Simulation summary

α-cristobalite SiO2(101) slab terminated by 4.9 single Si–OH groups per nm² of surface, etch step (*O)Si(OH)3 + H2O(g) + NH3(g) → *OH + NH3(g) + Si(OH)4(g) (H2O breaking the last Si-O back bond, with NH3 as the proton's relay; once the site has reacted with 2 H2O), cell area 1.63 nm²; r²SCAN+rVV10 (remark: not checked against measurements); combined adsorption energy E_ads of both molecules in the pre-reaction complex (negative if favourable) -1.34 eV; energy of the separated products relative to the separated reactants 0.69 eV; ΔE_rxn from isolated reactants to adsorbed products (before desorption) -1.06 eV; ΔE_des for removal of both gas-phase products 1.75 eV